SrCaSi4 [P-3m1], Cd substituting for Ca, 1 in 4 by WC -> average DOS within approximately ±0.4 eV of the Fermi level 0.239 states/eV per atom
Ga4Ni3Sr3 [R3m, rhombohedral], neutral vacant gallium site (VGa) (6-fold site), 30-atom cell by DFT-HSE06 (remark: doubtful: the average over energy may be far from the value at the Fermi level itself, and can even change the other way) -> average DOS within approximately ±0.4 eV of the Fermi level 0.384 states/eV per atom